formula & case & theory & remark & C-F bond length (min) [Å] & maximum bond distance r_max(C–F) [Å] & C–C bond length [Å] & r(C_ads–W_surf) [Å] & height relative to the topmost heavy atom of the surface before adsorption [Å] \\
\hline
uncovered (110) face of tungsten & C atom (bonded to 2 F and C, and to W of the surface; one of 2 alike) of intact adsorbed hexafluorobutadiene, areal coverage of 0.88 per square nanometer & r2SCAN+rVV10 & at best metastable, as a reacted form is lower & 1.35 & 1.49 & 1.51 & 2.19 & 2.1 \\